Simulation summary

[DFT-PBE] LiMg2MnTe4 [I-42m]: largest atomic moment = 3.84 μB, magnetisation = 0.18 T, size of the spin polarisation at Fermi level = 100 %, lead of parallel spins over the best other order = 37 meV per magnetic atom
[RPBE] RbCsO [F-43m, cubic], compare: mixture: volume in RPBE = 32.23 Å³ per atom, formation energy in RPBE = -0.724 eV per atom
[DFT-r2SCAN] Au2PdMn6 [I4/mmm, tetragonal]: density = 9.98 g/cm³, energy above competing phases = 12 meV/atom, cohesive energy = 3.71 eV/atom, states at Fermi level = 0.51 per eV per atom
[PBE with spin-orbit coupling, by independent particles and with the shift to HSE06's gap] half-Heusler BiRhZr, gap: HSE06, wavelength: 589, thickness: 500: electronic permittivity by independent particles with spin-orbit coupling = 16.84
[DFT-r2SCAN] MnFePt2 [P4/mmm]: bulk modulus = 194 GPa
[DFT-r2SCAN] Ba2FeSnO6 [P4mm]: volume = 13.3 Å³ per atom
[DFT-HSE06] SnMgNa2 [P63/mmc, hexagonal]: calculated least direct gap = 0.54 eV
[DFT-PBE] Mg7Dy [Fm-3m, cubic], spin-paired calculation: bulk modulus = 36 GPa
[DD-r²SCANH with spin-orbit coupling] GaSe [C2/m]: excess of the least direct gap over the band gap by DD-r2SCANH = 0.04 eV
[DFT-r2SCAN] TaLi2As2 [P-3m1, trigonal]: net moment = 0.00 μB per atom
[r²SCAN+U] ScNiRb2F6 [I4/mmm, tetragonal]: density = 4.02 g/cm³, energy above competing phases = 146 meV/atom
[PBE0] KCO2F [P21/m, monoclinic]: energy of formation = -1.91 eV per atom